DFT results

r2SCAN run on In20Ni11Y4 in C2/m finished: formation energy = -0.36 eV/atom
r2SCAN+D3 run on Co3CuGa4 in Im-3m finished: formation energy = -0.16 eV/atom
r2SCAN run on Ir2ReTa in Pmm2 finished: formation energy = -0.47 eV/atom
r2SCAN run on Co3O10Sr4 in P21/c finished: formation energy = -2.15 eV/atom
r2SCAN+rVV10 run on CaZr3N4 in Pm-3m finished: formation energy = -1.89 eV/atom
vdW-DF3-opt2 run on aluminium sulfide in P-3m1 finished: formation energy = -1.13 eV/atom [lab value: Al2S3 (P61): formation enthalpy -724 kJ/mol (single crystal, 298 K)]
r2SCAN run on HOs12P24 in Pm, ISPIN = 1 finished: formation energy = -0.55 eV/atom
r2SCAN run on V2O in P21/c finished: formation energy = -1.40 eV/atom [lab value: V2O (phase not stated): formation enthalpy -456 kJ/mol]
r2SCAN run on AlV in P4/mmm finished: formation energy = -0.30 eV/atom
r2SCAN run on BiO2Sc2 in I4/mmm finished: formation energy = -2.78 eV/atom
r2SCAN run on Sr11Pb4Ti10O35 in I4 finished: formation energy = -3.10 eV/atom
r2SCAN run on N19Ti16 in Fmmm finished: formation energy = -1.77 eV/atom
r2SCAN run on zinc thioaluminate in Fd-3m finished: formation energy = -1.21 eV/atom
r2SCAN run on AlB2Fe2Ga in Pmm2 finished: formation energy = -0.14 eV/atom
r2SCAN run on In2K2Se3 in C2/c, ISPIN = 1 finished: formation energy = -1.01 eV/atom
r2SCAN+D4 run on IrTe in P-3m1 finished: formation energy = 0.09 eV/atom
HSE06 run on Bi3Zn2Ta3O14 in R-3m finished: formation energy = -2.06 eV/atom
HSE06 run on Ni13Fe2O16 in C2/m finished: formation energy = -1.50 eV/atom
r2SCAN run on N6Ti7 in R-3 finished: formation energy = -1.86 eV/atom
r2SCAN run on ErNiSc in P-62m finished: formation energy = -0.32 eV/atom
r2SCAN+rVV10 run on MnTa3S6 in P6322 finished: formation energy = -1.29 eV/atom
rev-vdW-DF2 run on Br7Cl24I12NaSb4 in P1 finished: formation energy = -0.51 eV/atom
r2SCAN run on W5N8 in P63/mmc finished: formation energy = -0.36 eV/atom
r2SCAN+rVV10 run on CHgTa2 in P63/mmc finished: formation energy = -0.43 eV/atom
r2SCAN run on Ac2AsSe in Fd-3m finished: formation energy = -2.03 eV/atom
r2SCAN run on Rh4SbSc3Te3Zr in P-43m finished: formation energy = -1.17 eV/atom
r2SCAN run on BaLaMgO6Sb in Pc finished: formation energy = -2.83 eV/atom
r2SCAN run on AuCTi2 in P-3m1 finished: formation energy = -0.68 eV/atom
r2SCAN run on SnGeO4 in P2/c finished: formation energy = -1.80 eV/atom
r2SCAN run on Ga4S3Se5Zn2 in P21 finished: formation energy = -0.80 eV/atom
r2SCAN+rVV10 run on BiIO5Pb in Aem2 finished: formation energy = -0.85 eV/atom
HSE06 run on Hf9Mg6N16 in P2 finished: formation energy = -1.55 eV/atom